At the RPBE level, an interstitial S atom in cobalt (P63/mmc) (ferromagnetic host, exposed to H2S and H2 at 1 bar each, provided no compound precipitates) (remark: not checked against measurements) shows a log10 of the sulfur solubility (atoms per host atom) at 100 °C of -39.3, a log10 of the sulfur solubility (atoms per host atom) at 400 °C of -22.7 and a log10 of the sulfur solubility (atoms per host atom) at 800 °C of -14.9.
According to r2SCAN+rVV10 on rescaled r2SCAN geometries, an interstitial S atom in ruthenium metal (P63/mmc) (H2S and H2 partial pressures of 1 bar each, compound formation neglected) (remark: not checked against measurements; the small cell strains the interstitial, raising its energy) has a log10 of the sulfur solubility (atoms per host atom) at 100 °C of -58.4, a log10 of the sulfur solubility (atoms per host atom) at 400 °C of -33.8 and a log10 of the sulfur solubility (atoms per host atom) at 800 °C of -22.2.
At the r2SCAN+rVV10 on rescaled r2SCAN geometries level, an interstitial S atom in dititanium nitride (P42/mnm) (S kicks out one N and occupies its site, H2S and H2 partial pressures of 1 bar each, neglecting compound formation) (remark: not checked against measurements; the lowest interstitial has a host atom off its site, which may take a high barrier to reach; in the undisturbed crystal it would dissolve less, bind to vacancies more strongly and perhaps move faster; beyond the dilute limit, so only a formal value) shows a log10 of the sulfur solubility (atoms per host atom) at 100 °C of -0.7, a log10 of the sulfur solubility (atoms per host atom) at 400 °C of -1.5 and a log10 of the sulfur solubility (atoms per host atom) at 800 °C of -1.8.
At the RPBE on rescaled r2SCAN geometries level, an interstitial S atom in tungsten (Pm-3n) (H2S and H2 partial pressures of 1 bar each, compound formation neglected) (remark: not checked against measurements) shows a log10 of the sulfur solubility (atoms per host atom) at 100 °C of -59.5, a log10 of the sulfur solubility (atoms per host atom) at 400 °C of -34.3 and a log10 of the sulfur solubility (atoms per host atom) at 800 °C of -22.6.